## Ta/N co-substituted polar orthorhombic ZrO2, Ta at 3.12% of the cation sublattice and N at 1.56% of the anion sublattice, zero external stress, one Zr31TaO63N SQS supercell, one domain, index 1 for the long axis and 3 for the polar axis, pointing along P relative to fluorite
HSE06 results
remark: not checked against measurements
elastic modulus C44: 90 GPa
elastic modulus C55: 83 GPa
elastic modulus C66: 122 GPa

## Pca2₁ Hf0.5Zr0.5O2 with 6.25% Lu on cation sites, compensated by vacancies on 1.56% of O sites, ε_biax = +2%, (001) film, one Hf15Zr15Lu2O63 SQS, monodomain, axes: 1 long, 3 along P (P = 0 in fluorite)
r2SCAN results
remark: not checked against measurements
elastic modulus C44: 80 GPa
elastic modulus C55: 57 GPa
elastic modulus C66: 92 GPa